Calculated properties

1. PbZn₃TeS₃ [Pm, monoclinic]: HSE06 density ρ 5.273 g/cm^3, mean nearest-neighbour distance 2.438 angstrom, lattice parameter a 5.978 angstrom, b 4.089 angstrom, lattice parameter c 8.143 angstrom, lattice angle β of the conventional cell 97.13 degrees
2. Ag₄ZrTe₃S [Cm, monoclinic]: WC electron effective mass 0.51 m_0
3. CuAu-ordered AlGaN2 [P-4m2]: PET-OMAD-S (machine-learned potential) compression modulus 188 GPa
4. calcium niobium sulfide Ca₄Nb₂S₉ [P6₃/m, hexagonal]: r2SCAN lowest zone-center optical phonon frequency (negative if imaginary) -93.79 cm-1, average high-frequency dielectric constant 5.982, directionally averaged long-wavelength refractive index 2.446
5. Rb₃TaSe₂Po₂ [Fmm2, orthorhombic]: MVS electron effective mass 1.02 m_0
6. intermetallic CoV [Pm3̄m, cubic]: r2SCAN (remark: without LO-TO splitting) ω_max(Γ) 236 cm-1
7. Mg2H2O3 [P-3m1], -3% uniaxial strain along [11-20]: rVV10 volume per atom 9 Å^3/atom
8. cadmium gallium nitride Cd₆Ga₂N [Fm3̄m, cubic]: LDA N(E) within ~0.2 eV of E_F 0.351 states/eV per atom
9. La₂Rh₄NiPdB₂ [I4/mmm, tetragonal]: HISS calculated energy gap 0.0 eV
10. magnesium cadmium mercury telluride Mg₂Cd₂HgTe₅ [Imm2, orthorhombic], -0.8% equibiaxial strain in (100): HSE06 calculated energy gap 1.8 eV
11. Li₂Sr₂BrCl₅ [P1, triclinic]: PBEsol (remark: doubtful: two programs disagree under PBEsol) hole effective mass m_h* harmonically averaged over directions 1.925 m_0
12. intermetallic SrBi₅ [C2/m, monoclinic]: PBEsol calculated energy gap 0.0 eV